Simulation summary

compound & space group & theory & result \\
\hline
hexagonal BaSrIn2Sn2 & P63/mmc, #194 & DFT (r2SCAN) & interband ε2 (0.5 eV) 4.1; interband ε2 (0.75 eV) 8.4; interband ε2 (1 eV) 9.7; interband ε2 (1.25 eV) 19; interband ε2 (1.5 eV) 26; interband ε2 (2 eV) 27 \\
tetragonal La2ScPd4Ga3 & P-4m2, #115 & DFT (r2SCAN) & interband ε2 (3 eV) 8.6; interband ε2 (5 eV) 7.7 \\
V2P & P-62m & DFT (r2SCAN) & interband ε2 (3 eV) 17; interband ε2 (5 eV) 7.1 \\
tetragonal NbPdAuZn & P4mm, #99 & DFT (r2SCAN) & interband ε2 (3 eV) 14; interband ε2 (5 eV) 9.6 \\
tetragonal MoCrGa & I4mm, #107 & DFT (r2SCAN) & interband ε2 (0.5 eV) 40; interband ε2 (0.75 eV) 36; interband ε2 (1 eV) 24; interband ε2 (1.25 eV) 25; interband ε2 (1.5 eV) 31; interband ε2 (2 eV) 32 \\
Ta2Nb2Pd & Fmmm & DFT (r2SCAN) & interband ε2 (3 eV) 15; interband ε2 (5 eV) 14 \\
orthorhombic Mg3ZnSn2 & Ibam, #72 & DFT (r2SCAN) & interband ε2 (3 eV) 21; interband ε2 (5 eV) 3.5 \\
trigonal LaZn2As2 & P-3m1, #164 & DFT (r2SCAN) & interband ε2 (0.5 eV) 6.8; interband ε2 (0.75 eV) 6.4; interband ε2 (1 eV) 16; interband ε2 (1.25 eV) 9.1; interband ε2 (1.5 eV) 6.5; interband ε2 (2 eV) 11 \\
orthorhombic Ba3In3Al2 & Cmcm, #63 & DFT (r2SCAN) & interband ε2 (0.5 eV) 27; interband ε2 (0.75 eV) 21; interband ε2 (1 eV) 23; interband ε2 (1.25 eV) 23; interband ε2 (1.5 eV) 23; interband ε2 (2 eV) 23 \\
Mg3Pd4Ga2 & P-3m1 & DFT (r2SCAN) & interband ε2 (0.5 eV) 73; interband ε2 (0.75 eV) 31; interband ε2 (1 eV) 14; interband ε2 (1.25 eV) 7.5; interband ε2 (1.5 eV) 5.2; interband ε2 (2 eV) 5.4 \\
orthorhombic SmPdSn & Pnma, #62 & DFT (r2SCAN) & interband ε2 (3 eV) 10; interband ε2 (5 eV) 7.8 \\
rhombohedral Ti8C5 & R-3m, #166 & DFT (r2SCAN) & interband ε2 (3 eV) 14; interband ε2 (5 eV) 9.0 \\
orthorhombic ScGa2 & Imma, #74 & DFT (r2SCAN) & interband ε2 (0.5 eV) 53; interband ε2 (0.75 eV) 41; interband ε2 (1 eV) 29; interband ε2 (1.25 eV) 23; interband ε2 (1.5 eV) 20; interband ε2 (2 eV) 21 \\
tetragonal Ba2Pt3AuBi4 & P-4m2, #115 & r2SCAN+rVV10 & interband ε2 (0.5 eV) 56; interband ε2 (0.75 eV) 38; interband ε2 (1 eV) 23; interband ε2 (1.25 eV) 23; interband ε2 (1.5 eV) 20; interband ε2 (2 eV) 14 \\
rhombohedral Sr2Rh2Cu15 & R-3m, #166 & DFT (r2SCAN) & interband ε2 (0.5 eV) 110; interband ε2 (0.75 eV) 62; interband ε2 (1 eV) 41; interband ε2 (1.25 eV) 29; interband ε2 (1.5 eV) 25; interband ε2 (2 eV) 19 \\
hexagonal NiIr & P-6m2, #187 & DFT (r2SCAN) & interband ε2 (3 eV) 18; interband ε2 (5 eV) 6.2 \\
L12 YbAl3 & - & DFT (r2SCAN) & interband ε2 (3 eV) 18; interband ε2 (5 eV) 6.6 \\
tetragonal MnPd6Sn & P4/mmm, #123 & DFT (r2SCAN) & interband ε2 (0.5 eV) 64; interband ε2 (0.75 eV) 44; interband ε2 (1 eV) 35; interband ε2 (1.25 eV) 29; interband ε2 (1.5 eV) 26; interband ε2 (2 eV) 25 \\
monoclinic Ag3SeS & C2/m, #12 & DFT (r2SCAN) & interband ε2 (3 eV) 3.6; interband ε2 (5 eV) 7.2 \\
hexagonal Y2Au6Si3 & P-62m, #189 & DFT (r2SCAN) & interband ε2 (3 eV) 14; interband ε2 (5 eV) 7.0 \\
orthorhombic Y3ZrN4 & Cmmm, #65 & DFT (r2SCAN) & interband ε2 (3 eV) 3.9; interband ε2 (5 eV) 3.6 \\
tetragonal BaAu2AlGe & P4/nmm, #129 & DFT (r2SCAN) & interband ε2 (3 eV) 11; interband ε2 (5 eV) 6.3 \\
monoclinic Y6GaSe5 & C2/m, #12 & DFT (r2SCAN) & interband ε2 (3 eV) 5.4; interband ε2 (5 eV) 6.3 \\
γ′-Ni3Al & Pm-3m & DFT (r2SCAN) & interband ε2 (0.5 eV) 24; interband ε2 (0.75 eV) 42; interband ε2 (1 eV) 61; interband ε2 (1.25 eV) 48; interband ε2 (1.5 eV) 44; interband ε2 (2 eV) 25 \\
tetragonal YPt2Zn2 & I4/mmm, #139 & DFT (r2SCAN) & interband ε2 (0.5 eV) 50; interband ε2 (0.75 eV) 45; interband ε2 (1 eV) 50; interband ε2 (1.25 eV) 26; interband ε2 (1.5 eV) 14; interband ε2 (2 eV) 14 \\
orthorhombic TiNb5Mn6 & Immm, #71 & DFT (r2SCAN) & interband ε2 (3 eV) 29; interband ε2 (5 eV) 16 \\
tetragonal Ag2Au9Zn & P4/mmm, #123 & DFT (r2SCAN) & interband ε2 (3 eV) 8.1; interband ε2 (5 eV) 4.4 \\
tetragonal NiPdPt2 & P4/mmm, #123 & DFT (r2SCAN) & interband ε2 (0.5 eV) 127; interband ε2 (0.75 eV) 79; interband ε2 (1 eV) 46; interband ε2 (1.25 eV) 32; interband ε2 (1.5 eV) 28; interband ε2 (2 eV) 20 \\
monoclinic SrGaSn3 & C2/m, #12 & DFT (r2SCAN) & interband ε2 (3 eV) 16; interband ε2 (5 eV) 4.8 \\
cubic CrMnFe2 & F-43m, #216 & DFT (r2SCAN) & interband ε2 (3 eV) 21; interband ε2 (5 eV) 8.4 \\
tetragonal TiZnSb & P4/nmm, #129 & DFT (r2SCAN) & interband ε2 (0.5 eV) 12; interband ε2 (0.75 eV) 14; interband ε2 (1 eV) 15; interband ε2 (1.25 eV) 15; interband ε2 (1.5 eV) 20; interband ε2 (2 eV) 19 \\
tetragonal YAgIn2 & I4/mmm, #139 & DFT (r2SCAN) & interband ε2 (0.5 eV) 54; interband ε2 (0.75 eV) 51; interband ε2 (1 eV) 52; interband ε2 (1.25 eV) 46; interband ε2 (1.5 eV) 31; interband ε2 (2 eV) 22 \\